Calculated properties

[r2SCAN+rVV10] α-cristobalite SiO2(101) with 4.9 single silanols per nm², band of the rock of CH3 bonded to C (mixed with the rock of CH2 bonded to C and O; the highest in wavenumber of 3 such; 3 modes per cell) at the reacting site after the step O-H* + Hf(OEt)4 → O-Hf(OEt)3* + EtOH, 1.6 nm² cell (remark: such values missed their lab check in r2SCAN+rVV10; the product may have lower forms): minimum harmonic wavenumber among the band's modes = 1167 cm⁻¹, highest harmonic frequency in the band = 1180 cm⁻¹